Simulation summary

| Crystal | Symmetry | Method | Result |
|---|---|---|---|
| CsReF4 | I4/mcm | r2SCAN+rVV10 | total magnetic moment per atom 0.00 μB per atom |
| antiperovskite Ti3InC | Pm-3m, No. 221 | DFT-PBEsol | average volume per atom 14.8 Å3/atom |